Calculated properties

cubic ordered Al0.75In0.25Sb (space group P-43m), neutral In vacancy, 32-atom host supercell by revPBE+D3 (remark: doubtful) -> net spin magnetic moment per cell 0.395 μ_B, largest on-site spin moment 0.023 μ_B
tetragonal ordered Cd0.5Mg0.5Cl2 (space group I-4), Cd-site Au, 1/5 substitution by DFT (PBE) -> net spin magnetic moment per cell 0.999 μ_B, largest on-site spin moment 0.417 μ_B
orthorhombic ordered Mg0.8Zn0.2O (space group Immm), O-site N (site 1 of 3), 1/25 substitution by DFT (PBEsol) -> net spin magnetic moment per cell 1 μ_B, largest on-site spin moment 0.380 μ_B
ZrHf3O8 (space group P2/m), Cl substituting for O (site 3 of 4), 1 in 16 by DFT (PBE) (remark: doubtful) -> net spin magnetic moment per cell 0.500 μ_B, largest on-site spin moment 0.086 μ_B
trigonal Mo2S2SeTe (space group P3m1), neutral Se vacancy, 24-atom host supercell by r2SCAN+D3(BJ) (remark: doubtful) -> net spin magnetic moment per cell 0.125 μ_B, largest on-site spin moment 0.048 μ_B
α-LiH2N (space group I-4), N-site C, 12.5% C doping by r2SCAN meta-GGA -> net spin magnetic moment per cell 1 μ_B
tetragonal ordered Ge0.5Si0.5C (space group P-4m2), neutral C vacancy, 32-atom host supercell by DFT (PBE) (remark: doubtful: the moment doesn't fit the electron count, so bands are partly filled on this k-mesh) -> net spin magnetic moment per cell 0.970 μ_B, largest on-site spin moment 0.113 μ_B
cubic Laves phase TaCo2, Ta-site Zr, 1/8 substitution by DFT-LDA (remark: doubtful) -> net spin magnetic moment per cell 0.024 μ_B
Mg3MnO4 (space group C2/m), neutral Mg-on-Mn antisite, 32-atom cell by r2SCAN+rVV10 -> net spin magnetic moment per cell 5 μ_B, largest on-site spin moment 4.152 μ_B
nitratine (NaNO3) (space group R-3c), Hg substituting for Na, 1 in 8 by RPBE -> net spin magnetic moment per cell 1 μ_B, largest on-site spin moment 0.341 μ_B
trigonal SnSSe (space group P3m1), S-site As (site 2 of 2), 1/8 substitution by revTPSS (remark: doubtful) -> net spin magnetic moment per cell 0.103 μ_B, largest on-site spin moment 0.018 μ_B
trigonal ordered Ga0.5Al0.5N (space group P3m1), neutral Ga vacancy (site 3 of 3), 48-atom host supercell by DFT (PBEsol) -> net spin magnetic moment per cell 2.979 μ_B, largest on-site spin moment 0.249 μ_B
HfZrO4 (space group P-4m2), F substituting for O (next to 2 Zr), 25% F by r2SCAN meta-GGA (remark: doubtful) -> net spin magnetic moment per cell 1 μ_B
tetragonal Y2Sc2InN5 (space group I4/mmm), N-site C (next to 5 Sc and 1 Y), 20% C doping by WC (remark: doubtful) -> net spin magnetic moment per cell 0.427 μ_B, largest on-site spin moment 0.277 μ_B
trigonal BaMg2Bi2 (space group P-3m1), neutral Bi vacancy, 30-atom simulation cell, +1.5% equibiaxial strain parallel to (0001) by r2SCAN+D4 (remark: doubtful) -> net spin magnetic moment per cell 0.333 μ_B, largest on-site spin moment 0.013 μ_B
tetragonal InGa2AlAs4 (space group P-4m2), In-site Ti, 1/4 substitution by r2SCAN meta-GGA -> net spin magnetic moment per cell 1 μ_B, largest on-site spin moment 0.784 μ_B
MgMn4O6 (space group P-1), neutral O interstitial, 33-atom cell by DFT (PBEsol) -> net spin magnetic moment per cell 4 μ_B, largest on-site spin moment 3.566 μ_B
orthorhombic In2GaAlAs4 (space group Pmm2), neutral Al vacancy, 32-atom host supercell by DFT (PBE) (remark: doubtful: the moment doesn't fit the electron count, so bands are partly filled on this k-mesh) -> net spin magnetic moment per cell 1.442 μ_B, largest on-site spin moment 0.079 μ_B
hexagonal MoSSe (space group P-6m2), Se-site As (site 1 of 2), 1/12 substitution by r2SCAN+rVV10 (remark: doubtful) -> net spin magnetic moment per cell 0.285 μ_B, largest on-site spin moment 0.055 μ_B
trigonal Hg6SSe2Te3 (space group P3m1), neutral Se vacancy (site 2 of 2), 36-atom host supercell by rVV10 (remark: doubtful) -> net spin magnetic moment per cell 0.222 μ_B, largest on-site spin moment 0.037 μ_B
zinc-blende SiGe (space group F-43m), Co substituting for Si, 1 in 16 by DFT (PBEsol) -> net spin magnetic moment per cell 1 μ_B, largest on-site spin moment 0.661 μ_B
trigonal ordered Ga0.5Al0.5As (space group P3m1), neutral Al vacancy, 36-atom simulation cell, -0.8% equibiaxial strain parallel to (0001) by DFT (PBEsol) (remark: doubtful) -> net spin magnetic moment per cell 0.182 μ_B, largest on-site spin moment 0.021 μ_B
ordered AlSe0.5S0.5, neutral Al vacancy (next to 1 Al and 3 Se) in a sheet, 36-atom host supercell by PBE+D3 -> net spin magnetic moment per cell 0.995 μ_B, largest on-site spin moment 0.066 μ_B
monoclinic Cd4ZnS3Se2 (space group Cm), S-site P (site 1 of 3), 1/9 substitution by DFT (PBEsol) (remark: doubtful) -> net spin magnetic moment per cell 0.390 μ_B, largest on-site spin moment 0.048 μ_B
tetragonal ScTaO4 (space group I4_1md), neutral Ta vacancy, 36-atom host supercell by DFT (PBE) (remark: doubtful) -> net spin magnetic moment per cell 4.955 μ_B, largest on-site spin moment 0.839 μ_B
rhombohedral MgInAlO4 (space group R3m), Al-site Hg, 1/4 substitution by PBE+D3(BJ) (remark: doubtful) -> net spin magnetic moment per cell 0.478 μ_B, largest on-site spin moment 0.104 μ_B
trigonal TiSiC2 (space group P3m1), Si-site Bi (site 1 of 3), 11.1% Bi doping by DFT (PBEsol) -> net spin magnetic moment per cell 1 μ_B, largest on-site spin moment 0.085 μ_B
monoclinic SnGeSi4N8 (space group Pm), neutral Si vacancy (site 1 of 4), 28-atom host supercell by DFT (PBE) (remark: doubtful) -> net spin magnetic moment per cell 4 μ_B, largest on-site spin moment 0.309 μ_B
trigonal BiTeI (space group P3m1), neutral antisite I on the Te sublattice, 27-atom host supercell by PBE+D3(BJ) (remark: doubtful) -> net spin magnetic moment per cell 0.036 μ_B, largest on-site spin moment 0.003 μ_B
Na3Sb (space group Cmcm), neutral Sb vacancy, under -1.2% of biaxial strain in the (11-20) plane, 32-atom cell by DFT (PBE) (remark: doubtful: the moment doesn't fit the electron count, so bands are partly filled on this k-mesh) -> net spin magnetic moment per cell 0.739 μ_B, largest on-site spin moment 0.101 μ_B
cubic perovskite KTaO3, O-site N, 16.7% N doping by r2SCAN meta-GGA -> net spin magnetic moment per cell 1 μ_B, largest on-site spin moment 0.654 μ_B
InGaSe2 (space group P3m1), Ge substituting for Ga (site 4 of 4), 25% Ge by PBEsol+D3(BJ) (remark: doubtful) -> net spin magnetic moment per cell 0.078 μ_B, largest on-site spin moment 0.012 μ_B